Calculated properties

* wurtzite aluminum nitride, zirconium–yttrium defect pair (Zr_Al–Y_Al), charge 0, spin 1/2, about Cs symmetry, nucleus: N with 3 Al at 1.88 to 1.90 Å, 1 Zr at 2.15 Å and 1 Y at 2.93 Å, 2.15 Å from the atom with the most spin: HSE06 ¹⁴N principal hyperfine coupling constant (smallest in magnitude) 3.14 MHz, principal component of A(¹⁴N) with the second-largest magnitude -3.51 MHz, largest-magnitude principal value of the ¹⁴N hyperfine tensor -3.91 MHz, core-polarization contribution to the ¹⁴N isotropic hyperfine coupling constant -1.15 MHz
* wurtzite gallium nitride (P6_3mc, no. 186), hydrogen–tin defect pair (H_i–Sn_Ga), charge +1, spin 1/2, about Cs symmetry, nucleus: N with 3 Ga at 1.95 to 1.96 Å and 1 Sn at 2.07 Å, 2.07 Å from the atom with the most spin, mean of 2 alike: HSE06 (remark: this charge is never the stable one) ¹⁴N principal hyperfine coupling constant (smallest in magnitude) 22.4 MHz, principal component of A(¹⁴N) with the second-largest magnitude 22.4 MHz, largest-magnitude principal value of the ¹⁴N hyperfine tensor 37.7 MHz, core-polarization contribution to the ¹⁴N isotropic hyperfine coupling constant -4.66 MHz
* beta-silicon nitride (P6_3/m, no. 176), bismuth at the silicon position, charge 0, spin 1/2, about Cs symmetry, nucleus: N with 2 Si at 1.70 Å and 1 Bi at 2.09 Å, 3.32 Å from the atom with the most spin: HSE06 (remark: this charge is never the stable one) ¹⁴N principal hyperfine coupling constant (smallest in magnitude) 30.7 MHz, principal component of A(¹⁴N) with the second-largest magnitude 30.9 MHz, largest-magnitude principal value of the ¹⁴N hyperfine tensor 45.3 MHz, core-polarization contribution to the ¹⁴N isotropic hyperfine coupling constant -4.01 MHz
* h-BN (P63/mmc), Mg on B's site next to a vacancy of N, at the measured lattice, charge +1, spin 1/2, about Cs symmetry, nucleus: N with 3 B at 1.44 to 1.45 Å, 2.45 Å from the atom with the most spin, mean of 2 alike: HSE06 ¹⁴N principal hyperfine coupling constant (smallest in magnitude) 3.44 MHz, principal component of A(¹⁴N) with the second-largest magnitude 3.53 MHz, largest-magnitude principal value of the ¹⁴N hyperfine tensor 8.49 MHz, core-polarization contribution to the ¹⁴N isotropic hyperfine coupling constant -1.49 MHz